Calculated properties

NiV5 [No. 10], +0.5% biaxial strain in the (001) plane / PET-OMat-S (machine-learned potential) / strain energy: 0.462 meV/atom / average in-plane stress (tensile positive): 1.139 GPa
Cd4HgS3Te2 [R3m], +2.25% shear strain between [11-20] and [1-100] / PBEsol / strain energy: 0.634 meV/atom / shear stress: 0.358 GPa
CdI2-type hafnium diselenide, +0.8% uniaxial strain along [1-100] / PET-MAD-S 1.6+D3(BJ) (machine-learned potential) / strain energy: 0.509 meV/atom / applied uniaxial stress (σ > 0 for tension): 0.843 GPa
InLuSe2 [No. 160], +0.5% biaxial strain in the (0001) plane / PBEsol / strain energy: 0.314 meV/atom / average in-plane stress (tensile positive): 0.381 GPa
HfK2TeO6 [No. 225], +1.2% uniaxial strain along [001] / PBEsol / strain energy: 1.965 meV/atom / applied uniaxial stress (σ > 0 for tension): 4.008 GPa
InCu4La [No. 216], +2% biaxial strain in the (001) plane / HSE06 / strain energy: 4.784 meV/atom / average in-plane stress (tensile positive): 2.164 GPa
B2NP [No. 31], +3.6% shear strain between [100] and [010] / LDA / strain energy: 7.312 meV/atom / shear stress: 7.734 GPa
TeSe2 [No. 166], +0.5% uniaxial strain along [1-100] / r2SCAN+D3(BJ) / strain energy: 0.137 meV/atom / applied uniaxial stress (σ > 0 for tension): 0.352 GPa
PtCaAs2O8 [No. 12], +1% biaxial strain in the (001) plane / r²SCAN / strain energy: 1.006 meV/atom / average in-plane stress (tensile positive): 1.240 GPa
IrLiSe2 [No. 166], +3% biaxial strain in the (11-20) plane / PET-OMAD-S (machine-learned potential) / strain energy: 9.055 meV/atom / average in-plane stress (tensile positive): 2.728 GPa
brookite titania [No. 61], +0.8% uniaxial strain along [001] / r²SCAN / strain energy: 0.432 meV/atom / applied uniaxial stress (σ > 0 for tension): 1.740 GPa
ZnMg3O4 [No. 221], -1% biaxial strain in the (001) plane / N12 / strain energy: 2.049 meV/atom / average in-plane stress (tensile positive): -3.314 GPa